Computed values

N dangling bond (backed by two Si) with added F near the interface of nitrided SiO2 on Si0.75Ge0.25(110) strained to Si, distance from interface 2 into the Si0.75Ge0.25: 0.2 Å | HISS (remark: one site in one model; the defect moves or rebonds away from this site; the site was built around H, so may be tight; a lower structure may be missing; not checked against measurements) | binding energy (positive if bound) relative to a free F atom (charge 0 before and after): 0.95 eV | binding energy (positive if bound) relative to a free F atom (Fermi level at the VBM of Si0.75Ge0.25): 0.54 eV | binding energy (positive if bound) relative to a free F atom (Fermi level at mid-gap of Si0.75Ge0.25): 0.95 eV | binding energy (positive if bound) relative to a free F atom (Fermi level at the CBM of Si0.75Ge0.25): 0.95 eV
C_O with added F near the a-HfO2/a-In2O3 interface, at a depth of 6.4 Å in amorphous In2O3 from interface 1 | r2SCAN (remark: one site in one model; includes a wider rearrangement of the stack; a lower state of another sort isn't counted; an unsure charge correction; its depth differs with its charge; not checked against measurements) | binding energy (positive if bound) relative to a free F atom (Fermi level at the VBM of amorphous In2O3): 3.20 eV | binding energy (positive if bound) relative to a free F atom (Fermi level at mid-gap of amorphous In2O3): 3.76 eV | binding energy (positive if bound) relative to a free F atom (Fermi level at the CBM of amorphous In2O3): 4.32 eV